{"formula": "HfW3Mo2N6 (hafnium tungsten molybdenum nitride)", "sg": "P-3m1, No. 164", "xc": "MACE-MPA-0 (machine-learned potential)", "G_Hill [GPa]": 181.6, "Hill Young's modulus EH [GPa]": 470.1, "C11 [GPa]": 588.2, "C12 [GPa]": 284.1, "C13 [GPa]": 228.8, "C33 [GPa]": 782.7}
{"formula": "Li3Ga intermetallic", "sg": "Fm-3m, No. 225", "xc": "MACE-MPA-0 (machine-learned potential)", "G_Hill [GPa]": 14.41, "Hill Young's modulus EH [GPa]": 35.61, "C11 [GPa]": 29.60, "C12 [GPa]": 18.82, "C44 [GPa]": 27.14, "Poisson's ratio (Voigt–Reuss–Hill average)": 0.235}
{"formula": "B1 PbSe", "xc": "LDA", "G_Hill [GPa]": 33.38, "Hill Young's modulus EH [GPa]": 84.54, "C11 [GPa]": 153.3, "C12 [GPa]": 13.82, "C44 [GPa]": 19.38, "expt.": "shear modulus 25.3 GPa (300 K, from measured sound speeds, ultrasonic pulse-echo), Young's modulus 65.2 GPa (rock salt, ultrasonic sound velocity), C11 117.8 GPa (cubic, single crystal, 298 K), C12 19 GPa (cubic), C44 15.91 GPa (298 K)"}
{"formula": "La2FeAlO6 (lanthanum iron aluminum oxide)", "sg": "R-3, No. 148", "xc": "SevenNet-0 (machine-learned potential)", "G_Hill [GPa]": 77.47, "Hill Young's modulus EH [GPa]": 200.0, "C11 [GPa]": 272.9, "C12 [GPa]": 122.0, "C13 [GPa]": 93.37, "C33 [GPa]": 274.1}
{"formula": "Mg4Se3Te", "sg": "P3m1, No. 156", "xc": "SevenNet-0+D3(BJ) (machine-learned potential)", "G_Hill [GPa]": 17.28, "Hill Young's modulus EH [GPa]": 46.26, "C11 [GPa]": 77.12, "C12 [GPa]": 39.39, "C13 [GPa]": 33.02, "C33 [GPa]": 67.25}
{"formula": "Hf2V2WMo intermetallic", "sg": "C2/m, No. 12", "xc": "SevenNet-0 (machine-learned potential)", "G_Hill [GPa]": 25.78, "Hill Young's modulus EH [GPa]": 73.70}
{"formula": "GeSiO4", "sg": "F-43m, No. 216", "xc": "PBEsol", "G_Hill [GPa]": 41.02, "Hill Young's modulus EH [GPa]": 111.5, "C11 [GPa]": 159.6, "C12 [GPa]": 117.5, "C44 [GPa]": 63.90}
{"formula": "SnLi2TeO6", "sg": "R3, No. 146", "xc": "MACE-MPA-0+D3(BJ) (machine-learned potential)", "G_Hill [GPa]": 85.36, "Hill Young's modulus EH [GPa]": 212.1, "C11 [GPa]": 236.2, "C12 [GPa]": 66.68, "C13 [GPa]": 95.76, "C33 [GPa]": 248.4}
{"formula": "ScY2AlO6 (scandium yttrium aluminum oxide)", "sg": "P-6m2, No. 187", "xc": "PBE", "G_Hill [GPa]": 73.55, "Hill Young's modulus EH [GPa]": 191.3, "C11 [GPa]": 241.9, "C12 [GPa]": 120.7, "C13 [GPa]": 118.0}
{"formula": "HfZr3Ti2N6 (hafnium zirconium titanium nitride)", "sg": "Cm, No. 8", "xc": "PET-OMat-S (machine-learned potential)", "G_Hill [GPa]": 134.8, "Hill Young's modulus EH [GPa]": 340.5}
{"formula": "Zr3Ge3N8", "sg": "Imm2", "xc": "PBEsol", "G_Hill [GPa]": 66.83, "Hill Young's modulus EH [GPa]": 178.7, "Poisson's ratio (Voigt–Reuss–Hill average)": 0.337, "longitudinal sound speed in the polycrystalline material [km s⁻¹]": 6.783, "polycrystalline transverse sound velocity [km s⁻¹]": 3.365}
{"formula": "Ni2AlFe intermetallic", "sg": "P4/mmm, No. 123", "xc": "PET-OMat-S (machine-learned potential)", "G_Hill [GPa]": 74.37, "Hill Young's modulus EH [GPa]": 193.8, "C11 [GPa]": 247.4, "C12 [GPa]": 92.53, "C13 [GPa]": 147.0, "C33 [GPa]": 207.1}